Computed values

- gas-phase ligand exchange Rh(C2H4)2(acac) + SiH2Cl2 → Rh(C2H4)2Cl + SiH2ClOC(CH3)(CHC(CH3)(O)), acac: acetylacetonate: PBE0-D3(BJ)//ωB97X-D3(BJ) (remark: not checked against measurements; the saddle lies below the separated products) Δ‡H at 298 K (singlet PES, referenced to separated reactants) 58.4 kJ/mol
- SiH2Cl2 on GaN(10-10) with OH on all top Ga sites and H on all top N sites, one per site, coverage 1.01 per nm², intact: HSE06-D3//r2SCAN+rVV10 (remark: not checked against measurements; at best metastable, as a reacted form is lower in r2SCAN+rVV10) electronic adsorption energy ΔE_ads, exothermic negative -0.92 eV
- argutite (GeO2), Tc dopant on a Ge site (Tc_{Ge}), charge +2, spin 1/2, about D2h symmetry, nucleus: Ge with 6 O at 1.85 to 1.99 Å, 3.5 Å from the atom with the most spin, mean of 4 alike: r2SCAN on HSE06 geometries (remark: the sign means little, as η is near 1) ⁷³Ge NQCC (eQV_zz/h) -19.6 MHz
- non-crystalline In–Ga–Zn oxide with [In]:[Ga]:[Zn] = 2:1:2, Ga atom (bonded to 4 O; 3.30 Å from the defect) at interstitial H (charge +1; as a hydroxyl; nearest metals Zn at 2.5 Å, Zn at 2.6 Å, In at 2.8 Å, In at 2.8 Å and In at 3.2 Å): r2SCAN meta-GGA (remark: such values missed their lab check; a learned potential made the glass; includes a lasting rearrangement of the glass) C_Q (e²qQ/h) of ⁷¹Ga 17.8 MHz, η_Q 0.47
- N,N-dimethylsilylamine adsorbed on clean Ni(100), coverage 1.04 per nm², reacted: split into SiC2H6N (on Ni) and 3 × H (on Ni), 3 Si-H bonds opened: vdW-DF2 (remark: the same calculation in r2SCAN+rVV10 missed its lab check) reactive adsorption energy relative to the gas-phase molecule (negative = exothermic) -2.26 eV
- 4H-SiC, Ca dopant on a Si site (Ca_{Si}), 4H polytype, charge 0, spin 1, on the quasi-cubic site of Si, about Cs symmetry, nucleus: Ca with 5 C at 2.23 to 2.89 Å, part of the defect, 2.24 Å from the atom with the most spin: r2SCAN on HSE06 geometries ⁴³Ca nuclear quadrupole coupling constant 2.96 MHz, Voronoi atomic spin population ρ 0.143 electrons
- NH3* + Cl* → NH2* + HCl* on Al-terminated D0₂₃-ZrAl3(110): rev-vdW-DF2 r(N···H) of the scissile bond in the transition structure 1.74 Å, H-Cl bond length in the transition state (forming bond) 1.38 Å, abs(ν_imag) at the TS, rigid slab 275 cm^-1, net Bader charge of the adsorbate at the transition state -0.85 e, ZPE difference between transition state and initial state -0.15 eV
- a shorted capacitor of wurtzite Ga0.67Sc0.33N (0001) between Zr-ended ZrN(111) electrodes, 8 cation planes thick, ordered alloy with zigzag chains of the rarer cation, rock-salt ZrN strained to fit the film, single domain: r2SCAN+rVV10 (remark: the same calculation in HSE06 missed its lab check; an interface reacted; carriers spilled into the film in r2SCAN+rVV10, so barriers and fields reflect a pinned band edge, not the interface) electron barrier height for polarization directed away from the interface -0.05 eV, E_C − E_F at the interface that the polarisation points towards 1.33 eV, hole SBH at the interface on the tail side of the polarization vector 3.52 eV, hole barrier Φ_h at the interface with positive bound polarization charge 2.13 eV